Simulation summary

Q: What does DFT (r2SCAN) give for TiCoGa5 (space group P4/mmm)?
A: The mean energy of a set of vacancies is 0.06 eV.

Task: estimate the DFT (r2SCAN) result for Nb2Mo2MnBeAlSi (space group Fmmm).
Answer: mean energy of a set of vacancies 2.67 eV

Q: What does DFT (r2SCAN) give for TbY3Al8 (space group R3m)?
A: The mean energy of a set of vacancies is 1.76 eV.

Task: estimate the DFT (r2SCAN) result for Nb8RuRh7Ge8 (space group F-43m).
Answer: mean energy of a set of vacancies 2.33 eV